crystal & symmetry & theory & formation energy from the elements [eV atom⁻¹] \\
\hline
Ho$_{2}$InNi$_{2}$ & P4/mbm, #127 & r2SCAN & -0.55 \\
GeLaRh & P2$_{1}$/c, #14 & r2SCAN & -0.87 \\
IrS$_{4}$U & P2/m, #10 & r²SCAN+rVV10 & -1.09 \\
LaRu$_{4}$Sb$_{12}$ & Im-3, #204 & r2SCAN & -0.41 \\